Simulation summary

carbon at the coincidence-lattice interface of iridium (111) with the nitrogen-terminated (0001) face of WC-type TaN (one solute atom per 1.02 nm², matched at 16:13 surface cells, rotated by 13.9°, TaN strained by 2.7% and 2.7%) was studied in DFT-r2SCAN (remark: not checked against measurements; an idealized interface, with no sites tried inside the TaN; the fracture surfaces are metastable), where its free-surface segregation energy from an interstitial site in bulk Ir (negative if bound) (solute on the Ir fracture surface) equals -3.06 eV.